DFT results

When InK$_{2}$As$_{2}$ [#12] is calculated with r2SCAN+rVV10, the energy of formation is -0.53 eV/atom.

We ran r²SCAN on PdY$_{3}$Ge$_{2}$ [#62] and found that its electrons per atom (filled shells, Y 4d) is 1.9, its band centre from the Fermi level (filled shells, Y 4d) is -2.18 eV, its electrons per atom (filled shells, Pd 4d) is 9.2, its band centre from the Fermi level (filled shells, Pd 4d) is -3.85 eV, its electrons per atom (filled shells, Ge 4s) is 1.4 and its band centre from the Fermi level (filled shells, Ge 4s) is -8.65 eV.

When ZrIn$_{3}$Sc$_{3}$Se$_{8}$ [#166] is calculated with r2SCAN+rVV10, the states at the Fermi level per eV per atom of its element (Sc 3d) is 0.042, the states at the Fermi level per eV per atom of its element (In 5s) is 0.002, the states at the Fermi level per eV per atom of its element (In 5p) is 0.005, the states at the Fermi level per eV per atom of its element (Zr 4d) is 0.12 and the states at the Fermi level per eV per atom of its element (Se 4p) is 0.004.

When YAgTeS [P21] is calculated with r2SCAN+rVV10 shifted to the HSE06 gap, the calculated onset above band gap is 0.55 eV, the onset of direct absorption at 10 per μm is 2.55 eV, the direct absorption at 589 nm is 2.5 per μm and the efficiency of an ideal solar cell 0.5 μm thick by direct absorption is 20.4 %.

When FeK$_{2}$CsH$_{6}$ [#139] is calculated with HSE06, the calculated band gap is 3.08 eV.

We ran r²SCAN on AlPt$_{3}$Rh [#63] and found that its colour CIELAB (L*) is 85, its colour CIELAB (a*) is -1, its colour CIELAB (b*) is 3 and its colour CIELAB (C*) is 3.

We ran r²SCAN on Al$_{4}$RuMg [#51] and found that its field gradient Vzz (Mg) is -1.59 ×10²¹ V/m², its field gradient's asymmetry (Mg) is 0.10, its quadrupole coupling size (Mg) is 7.66 MHz, its highest NQR line (Mg) is 2.29 MHz, its field gradient Vzz (Ru) is 4.23 ×10²¹ V/m² and its field gradient's asymmetry (Ru) is 0.13.

When melonite (nickel ditelluride) is calculated with r2SCAN+rVV10, the field gradient Vzz (Ni) is 0.88 ×10²¹ V/m², the field gradient's asymmetry (Ni) is 0.00, the quadrupole coupling size (Ni) is 3.46 MHz, the highest NQR line (Ni) is 1.73 MHz, the field gradient Vzz (Te) is 9.79 ×10²¹ V/m² and the field gradient's asymmetry (Te) is 0.00.

When AuPt$_{4}$Pd$_{4}$ [#139] is calculated with r²SCAN, the site moments (Pd) is 0.33 μB, the site moments (Pt) is 0.39 μB and the site moments (Au) is 0.08 μB.

We ran r2SCAN shifted to the HSE06 gap on ordered Hg$_{0.5}$Zn$_{0.5}$S [#33] and found that its calculated onset above band gap is 0.04 eV, its onset of direct absorption at 10 per μm is 3.05 eV, its direct absorption at 589 nm is 4.8 per μm and its efficiency of an ideal solar cell 0.5 μm thick by direct absorption is 27.0 %.

When Ba2PtGa5 [Cmcm] is calculated with r²SCAN, the width of hyperbolic range is 0.00 eV and the mean interband ε2 from 800 to 2500 nm is 44.

When ordered Mg$_{0.5}$Zn$_{0.5}$Cu$_{2}$Ga [#123] is calculated with r²SCAN, the mean interband ε2 from 800 to 2500 nm is 9.3.

When Ir$_{5}$RhTi$_{2}$ [#55] is calculated with r²SCAN, the field gradient Vzz (Ti) is -0.20 ×10²¹ V/m², the field gradient's asymmetry (Ti) is 0.70, the quadrupole coupling size (Ti) is 1.16 MHz, the highest NQR line (Ti) is 0.237 MHz, the field gradient Vzz (Rh) is -2.28 ×10²¹ V/m² and the field gradient's asymmetry (Rh) is 0.35.

When Pd$_{4}$ZrAs$_{2}$ [#136] is calculated with r²SCAN, the quadrupole coupling size (As) is 44.2 MHz and the highest NQR line (As) is 22.2 MHz.

We ran r2SCAN+rVV10 on sulfur [#19] and found that its electron density of states mass is 1.0 m_e, its effective density of conduction states at 300 K is 2.7e+19 per cm³, its distance to the next conduction band is 0.15 eV, its hole mass is 2.0 m_e, its hole density of states mass is 3.4 m_e and its effective density of valence states at 300 K is 1.6e+20 per cm³.

We ran r²SCAN on Y6AgIn [I4/mmm] and found that its elastic constant (C11) is 91.7 GPa, its elastic constant (C12) is 21.0 GPa, its elastic constant (C13) is 41.0 GPa, its elastic constant (C33) is 66.7 GPa, its elastic constant (C44) is 43.6 GPa and its elastic constant (C66) is 27.3 GPa.

We ran r²SCAN on Sr2BeO3 [Cmce] and found that its electron density of states mass is 0.72 m_e, its effective density of conduction states at 300 K is 1.5e+19 per cm³, its distance to the next conduction band is 0.19 eV, its hole mass is 2.2 m_e, its hole density of states mass is 2.7 m_e and its effective density of valence states at 300 K is 1.1e+20 per cm³.

We ran r²SCAN on V$_{2}$Se$_{3}$ [#2] and found that its Curie temperature is 332 K, its mean field temperature is 729 K, its Curie Weiss temperature is 686 K, its magnon bandwidth is 349 meV, its spin wave stiffness is 237 meV Å² and its exchange stiffness is 3.8 pJ/m.

When GaFeMn$_{2}$N [#12] is calculated with r²SCAN, the elastic constant (C44) is 85.8 GPa, the elastic constant (C55) is 76.5 GPa, the elastic constant (C66) is 87.1 GPa, the elastic constant (C15) is 1.0 GPa, the elastic constant (C25) is -3.2 GPa and the elastic constant (C35) is 13.0 GPa.

When Al$_{3}$AgCa$_{3}$Ge$_{2}$ [#189] is calculated with r²SCAN, the permittivity at 633 nm (ε1) is 12 and the permittivity at 633 nm (ε2) is 29.

We ran r²SCAN on Pt$_{2}$Rh$_{3}$Fe [#123] and found that its nearest neighbours (Fe–Rh) is 2.57 Å and its nearest neighbours (Rh–Pt) is 2.74 Å.

We ran r2SCAN+U on MgNiPdF6 [P42nm] and found that its nearest neighbours (Mg–F) is 1.99 Å, its nearest neighbours (Ni–F) is 2.01 Å and its nearest neighbours (Pd–F) is 2.15 Å.

When Ga$_{4}$Ru$_{3}$Y$_{2}$ [#69] is calculated with r²SCAN, the field gradient Vzz (Y) is -3.53 ×10²¹ V/m², the field gradient's asymmetry (Y) is 0.22, the field gradient Vzz (Ga) is -7.73 ×10²¹ V/m², the field gradient's asymmetry (Ga) is 0.39, the quadrupole coupling size (Ga) is 32.0 MHz and the highest NQR line (Ga) is 16.4 MHz.

When C24H12 [P21/c] is calculated with r2SCAN+rVV10 shifted to the HSE06 gap, the refractive index at long wavelengths is 2.18, the electronic permittivity is 4.76, the refractive index at 589 nm is 2.44, the birefringence at long wavelengths is 0.406, the birefringence at 589 nm is 0.513 and the Abbe number is 4.9.

When PtPd$_{2}$HgO$_{6}$ [#65] is calculated with r²SCAN, the mean Bader basin volume (Hg) is 16.4 Å³, the mean Bader basin volume (Pd) is 11.4 Å³, the mean Bader basin volume (Pt) is 16.9 Å³ and the mean Bader basin volume (O) is 10.2 Å³.

We ran r2SCAN+U on Cu2Mn2O7 [Fdd2] and found that its effective density of valence states at 300 K is 4.2e+20 per cm³, its distance to the next valence band of its spin is 0.00 eV and its distance to the valence top of the other spin is 0.20 eV.

We ran r²SCAN on ordered BeSn$_{0.5}$Ge$_{0.5}$P$_{2}$ [#82] and found that its shear modulus is 61.6 GPa, its Young's modulus is 149 GPa, its Poisson ratio is 0.21, its density is 3.70 g/cm³, its hydrostatic bulk modulus is 84.3 GPa and its universal anisotropy index is 0.29.

When FeMn$_{3}$N [#221] is calculated with r²SCAN, the field gradient Vzz (Mn) is -4.96 ×10²¹ V/m², the field gradient's asymmetry (Mn) is 0.00, the quadrupole coupling size (Mn) is 39.6 MHz, the highest NQR line (Mn) is 11.9 MHz, the field gradient Vzz (Fe) is 3.66 ×10²¹ V/m² and the field gradient's asymmetry (Fe) is 0.00.

We ran r²SCAN on Ga$_{2}$Zn$_{15}$La$_{2}$ [#166] and found that its volume is 16.4 Å³/atom.

When AgPd$_{5}$Ge [#123] is calculated with r²SCAN, the reflectance (450 nm) is 52 %, the reflectance (550 nm) is 58 %, the reflectance (633 nm) is 59 % and the reflectance (650 nm) is 60 %.

When MnPdAu [Cm] is calculated with r²SCAN, the largest spin moment within a sphere is 4.16 μB.

We ran r2SCAN+rVV10 on U$_{2}$PaCs$_{3}$As$_{6}$ [#12] and found that its calculated least direct gap is 0.85 eV and its calculated band gap with spin-orbit coupling is 0.72 eV.